According to r2SCAN+rVV10, the reaction F* + SiMe3* → SiMe3F (ligand's removal by a reducing agent's fragment; following SiMe3F → SiMe3* + F*; the grafted Si is bonded to three W of the surface) on unpassivated W(110) surface (1.13 nm² cell) has a TS distance between the Si and F atoms that become bonded of 2.54 Å, a length of the shortest of 3 scissile Si–W bonds in the TS geometry of 2.45 Å, a length of the longest of 3 scissile Si–W bonds in the TS geometry of 4.08 Å, a TS bond length of the shorter of the two F–W bonds that are cleaved of 3.19 Å, a TS bond length of the longer of the two F–W bonds that are cleaved of 4.49 Å and a TS bond length of the shorter of the two C–W bonds that are cleaved of 2.53 Å.